We ran GLLB-SC on ordered Cd₀.₅Zn₀.₅Te (P3m1, #156) ([11̄00] axis strained uniaxially by -0.8%) and found that its calculated smallest direct gap is 1.403 eV.